Compound & Space group & Case & Method & Remark & Maximum zone-center phonon frequency (no LO-TO splitting) [cm^-1] \\
\hline
MgLi$_2$SiTe$_4$ & I-42m, No. 121 & +2% uniaxial strain along [100] & PBEsol & without LO-TO splitting & 378 \\
Sc$_5$Pd & C2/m, No. 12 & - & PET-MAD-S 1.6 (machine-learned potential) & without LO-TO splitting & 230 \\
Ba2SrCl6 & P-62m & - & r2SCAN & without LO-TO splitting & 229 \\
Ba$_2$SrMg$_2$Sb$_4$ & C2/m, No. 12 & on the lattice of Ba2SrMg2As4 & PET-OMAD-S (machine-learned potential) & without LO-TO splitting & 295 \\